First-principles data

compound & system & functional & remark & result \\
\hline
amorphous SiO$_{2}$ with 4.1 OH/nm² & reaction O-H* + Ru(C6H6)(chd) → O-Ru(C6H6)(chd·H)* (Ru(C6H6)(chd) = (benzene)(1,3-cyclohexadiene)ruthenium) at a full inhibitor layer of bis(dimethylamino)dimethylsilane (bound by SiMe2(NMe2)2 + H* → SiC4H12N* + C2H7N; 2.1 per nm²), slab cell with a surface area of 1.45 nm² & r2SCAN+rVV10 & one patch of a glass that a learned potential made; the slab has a lower form & reacting H-C distance at the transition state 1.15 Å; reacting Ru-O distance at the transition state 3.07 Å; reacting O-H distance at the transition state 1.71 Å; reacting Ru-C distance at the transition state 2.36 Å \\
amorphous Al$_{2}$O$_{3}$ with 7.2 OH/nm² & reaction O-H* + Mo(PhEt)2 → O-Mo(PhEt)(PhEt·H)* (Mo(PhEt)2 = bis(ethylbenzene)molybdenum) at a full inhibitor layer of bis(dimethylamino)dimethylsilane (bound by SiMe2(NMe2)2 + H* → SiC4H12N* + C2H7N; 1.8 per nm²), slab cell with a surface area of 1.11 nm² & r2SCAN+rVV10 & a spectator ligand has slipped on or left its metal; an unconfirmed saddle; one patch of a glass that a learned potential made; the slab has a lower form & reacting H-C distance at the transition state 1.38 Å; reacting Mo-O distance at the transition state 2.13 Å; reacting O-H distance at the transition state 1.45 Å; reacting Mo-C distance at the transition state 2.16 Å \\
amorphous Si$_{3}$N$_{4}$, surface groups: 4.3 NH$_{2}$/nm² + 4.3 NH/nm² & reaction N-H* + Ru(EtCp)2 → N-Ru(EtCp)* + EtCpH (Ru(EtCp)2 = bis(ethylcyclopentadienyl)ruthenium) at a full inhibitor layer of dichlorodimethylsilane (bound by SiMe2Cl2 + H* → SiC2H6Cl* + HCl; 2.6 per nm²), less one molecule per cell,, slab cell with a surface area of 1.16 nm² & r2SCAN+rVV10 & one patch of a glass that a learned potential made; the slab has a lower form & reacting H-C distance at the transition state 1.38 Å; reacting Ru-N distance at the transition state 2.18 Å; reacting N-H distance at the transition state 1.36 Å; reacting Ru-C distance at the transition state (shortest of 5) 2.17 Å; reacting Ru-C distance at the transition state (longest of 5) 3.05 Å \\
amorphous HfO2 with 6.7 OH per nm² & reaction O-H* + HfCp2Me2 → O-Hf(C5H5)2Me* + CH4 (HfCp2Me2 = bis(cyclopentadienyl)dimethylhafnium) at a full inhibitor layer of butanethiol (bound by BuSH + OH* → C4H9S* + H2O; 3.3 per nm²), 1.19 nm² cell & r2SCAN+rVV10 & a spectator ligand has slipped on or left its metal; a surface atom is drawn up, over an unknown barrier; an unconfirmed saddle; one patch of a glass that a learned potential made & reacting H-C distance at the transition state 1.53 Å; reacting Hf-O distance at the transition state 2.25 Å; reacting O-H distance at the transition state 1.14 Å; reacting Hf-C distance at the transition state 2.47 Å \\
m-ZrO$_{2}$($\bar{1}$11) hydroxylated with 4.5 bridging OH nm⁻² & reaction O-H* + Ru(tmm)(CO)3 → O-Ru(CO)3(tmm·H)* (Ru(tmm)(CO)3 = tricarbonyl(trimethylenemethane)ruthenium) at a full inhibitor layer of butanethiol (bound by BuSH + OH* → C4H9S* + H2O; 3.0 per nm²), less one molecule per cell,, slab cell with a surface area of 1.33 nm² & r2SCAN+rVV10 & an unconfirmed saddle & reacting H-C distance at the transition state 1.25 Å; reacting Ru-O distance at the transition state 3.17 Å; reacting O-H distance at the transition state 1.59 Å; reacting Ru-C distance at the transition state 2.39 Å \\